| Formula | Symmetry | Case | Functional | Result | expt. |
|---|---|---|---|---|---|
| trigonal CaZrTeO6 | P312 | - | r2SCAN+rVV10 | magnetic moment 0.00 μB/atom | - |
| hexagonal Zr5SiSb3(11-20) surface | P6_3/mcm | - | r2SCAN+rVV10 | work function φ 3.95 eV | - |
| tetragonal In2SbP | P-4m2 | - | HSE06 | theoretical min. direct gap 0.33 eV; theoretical band gap with SOC 0.14 eV | - |
| aluminate sodalite Ca4Al6O12S(110) surface | - | - | r²SCAN | surface formation energy 1.46 J/m² | - |
| orthorhombic LaAu | Cmcm | - | r²SCAN | D_calc 10.06 g cm⁻³; energy relative to competing phases -78 meV per atom; cohesive energy E_c 4.58 eV atom⁻¹; density of states at the Fermi energy 0.63 per eV per atom | - |
| beta-FeP4 | - | interstitial cobalt atom | the study of a defect (r2SCAN, against HSE06's band edges) | formation energy of the defect with the Fermi level at mid-gap, under growth conditions that favour it 2.81 eV; formation energy of the interstitial with the Fermi level at midgap, referenced to the pure element 1.47 eV | - |
| tetragonal CaAg2O4 | I4_1/a | - | r²SCAN | magnetic moment 0.00 μB/atom | - |
| orthorhombic CuS | Cmcm | - | r²SCAN | E_f -0.28 eV atom⁻¹ | CuS (hexagonal, P63/mmc): formation enthalpy = -53 kJ/mol |
| monoclinic ZnBe2Te3 | Cc | neutral vacancy on the tellurium sublattice | r2SCAN+rVV10 | change in net magnetic moment per vacancy 0.00 μB | - |
| orthorhombic Si2Te | Cmcm | - | optB86b-vdW | theoretical band-gap energy 0.00 eV | - |
| cubic Zn8Se7S | F-43m | substitutional bismuth on the sulfur site | r2SCAN, against HSE06's band edges | position of the defect's donor level below E_CBM 1.74 eV; acceptor ionisation energy (E_A − E_V) 1.27 eV; deepest defect level measured from the nearest band edge 1.19 eV | - |
| hexagonal BaPd6Ga4(10-10) surface | P-6m2 | - | r²SCAN | surface formation energy 1.04 J/m² | - |
| Lu2Mn2O7 | Fd-3m | - | HSE06 (on a learned potential's structures, which DFT didn't relax again where its forces were small, with any size correction from that potential's own relaxations, and in HSE06's lattice) | HSE06 diffusion barrier for interstitial copper along the most favourable path 2.013 eV | - |
| B2 OsAl | - | - | r2SCAN-L | magnetic moment 0.00 μB/atom | - |
| La4Sb3S | P2/c | (121) surface | r²SCAN | surface formation energy 0.54 J/m² | - |
| tetragonal In3GaSb4 | I-42m | - | r2SCAN+rVV10 | magnetic moment 0.00 μB/atom | - |
| chalcopyrite ZnSnP2 | I-42d | (116) surface | r2SCAN+rVV10 | surface formation energy 1.05 J/m² | - |
| orthorhombic Cu2MgSiSe2S2(010) surface | Pmn2_1 | - | r2SCAN+rVV10 | ionization energy (IE) calculated with a semilocal XC functional 5.20 eV; χ (semilocal DFT) 3.31 eV | - |
| A15 Mo3Ga(321) surface | Pm-3n | - | r²SCAN | surface formation energy 2.99 J/m² | - |
| Ga2SbP | I-42d | - | r2SCAN+rVV10 | theoretical band-gap energy 1.24 eV | - |
| tetragonal CaPtAl6(101) surface | P4/mmm | - | r²SCAN | surface formation energy 1.15 J/m² | - |
| cubic Y3Al(111) surface | Pm-3m | - | r²SCAN | surface formation energy 1.02 J/m² | - |
| zinc-blende GaN | F-43m | - | an optimally tuned hybrid with spin-orbit coupling | theoretical band-gap energy 3.31 eV | band gap = 3.23 eV (cubic, 300 K) |
| lanthanum orthoferrite (LaFeO3) | - | (100) facet | r²SCAN | surface formation energy 1.14 J/m² | - |